Calculations on the etch step (*Si)GeCl3 + H2O(g) → *SiH + GeCl3(OH)(g) (H2O breaking the last Ge-Si back bond) on Si(111):H (1 H per top Si) (1.15 nm² cell) with HSE06-D3(BJ)//r2SCAN+rVV10 with a ωB97M-V cluster correction (remark: r2SCAN+rVV10 missed its lab check on barriers) yield an E(TS) − E(adsorbed reactants) of 2.69 eV, a transition-state energy minus the sum of the isolated reactant energies of 2.47 eV and a reverse barrier from the adsorbed products of 2.22 eV.

With ωB97M-V//r2SCAN+rVV10, we obtain for the reaction O-SiH(NMe2)2* + H2O2 → O-Si(NMe2)2(OH)* + H2O (oxidant's insertion; following O-H* + SiH(NMe2)3 → O-SiH(NMe2)2* + HNMe2; the grafted Si is bonded to one O of the surface) on OH-terminated α-cristobalite SiO2(101), 4.9 single SiOH/nm² (1.63 nm² cell) (remark: not checked against measurements) a surface reaction barrier from the adsorbed reactant, E_act of 1.60 eV, a ΔE‡ measured from the infinitely separated reactants of 0.86 eV and a reverse barrier from the adsorbed products of 6.25 eV.